DFT results

| Formula | Symmetry | Functional | Remark | Result |
|---|---|---|---|---|
| LaZnSi | #187 | DFT (r2SCAN) | - | formation energy from the elements -0.72 eV atom⁻¹ |
| AgGdSe2 | #109 | DFT (r2SCAN) | - | maximum atomic magnetic moment μ_max 6.98 μ_B; saturation magnetization 0.00 T; ferromagnetic stabilization energy relative to the lowest competing magnetic order -5 meV per magnetic atom |
| Ni6AuZnN2 | #225 | DFT (r2SCAN) | - | magnetic moment per atom 0.05 Bohr magnetons per atom |
| Nb2CBr2 | P-3m1 | rev-vdW-DF2 | - | magnetic moment per atom 0.00 Bohr magnetons per atom |
| Tl3Cu8S7 | #25 | DFT (r2SCAN) | the magnetic order is undecided | magnetic moment per atom 0.02 Bohr magnetons per atom |
| Na4Fe2BeAs4 | #121 | r2SCAN+rVV10 | - | ρ 3.91 g/cm^3; decomposition energy ΔEd (compound minus competing phases) 64 meV atom⁻¹; cohesive energy of the solid 3.16 eV atom⁻¹ |
| LiMo2O4 | P21/c | DFT (r2SCAN) | - | cell volume per atom 10.0 Å^3/atom |
| orthorhombic tungsten phosphide | - | DFT-PBE | - | formation energy from the elements -0.39 eV atom⁻¹ |